Calculated properties

C₁₁H₈Cl₂N₂OZn in C2/c, #15, electron transport | HSE06 with spin–orbit coupling (remark: The electrons are so heavy that they may hop rather than move in bands, which the calculation assumes) | S at carrier concentration 1e+18 cm⁻³ and T = 300 K: -657 μV K⁻¹ | S at carrier concentration 1e+19 cm⁻³ and T = 300 K: -459 μV K⁻¹ | S at carrier concentration 1e+20 cm⁻³ and T = 300 K: -263 μV K⁻¹ | S at carrier concentration 1e+21 cm⁻³ and T = 300 K: -79 μV K⁻¹
SrPdO₃ in Cmcm, #63 | DFT (r2SCAN) | cv at 298 K: 0.403 J g⁻¹ K⁻¹